Calculated properties

compound  system  method  remark  result
non-polar orthorhombic (Pbcn) ZrO2 with Sc on 6.25% of the cation sites and Cl on 3.12% of the anion sites  stress-free, one quasi-random Zr30Sc2O62Cl2 cell  HSE06 on r2SCAN+rVV10 geometries  not checked against measurements  theoretical VBM–CBM gap (counting any defect levels) 5.8 eV
rock-salt MgO with 1 Zr on Mg sites and 1 Mg vacancy in a 16-formula-unit supercell  minimum-energy configuration among those examined, no residual stress, sp. gr. I4/mmm  r2SCAN+rVV10  not checked against measurements  theoretical VBM–CBM gap 5.5 eV
Sr-substituted polar orthorhombic ZrO2 with Sr on 6.25% of cation sites and 3.12% of the O sites vacant to compensate it  (001) epitaxial film, biaxial strain of 0%, alloy modelled by one Zr30Sr2O62 SQS, spatially uniform switching by oxygen transit through the metal planes, via Pbcm  HSE06 on r2SCAN+rVV10 geometries  -  theoretical VBM–CBM gap (at the transition state) 4.8 eV
wurtzite Zn0.67Mg0.33O doped with Ce (2.08% of cation sites), charge-compensated by cation vacancies (2.08% of cation sites)  0 GPa, one Zn30Mg16CeO48 quasirandom supercell, spatially uniform +P to −P switching through P6_3/mmc  HSE06 on r2SCAN+rVV10 geometries  -  theoretical VBM–CBM gap (at the transition state) 3.2 eV